compound  space group  theory  alloy formation enthalpy from the Imm2 parent compounds TaNbAsP and TaNbAsSb [meV/atom]
Ta3Nb3As3SbP2  C2  HSE06  44.95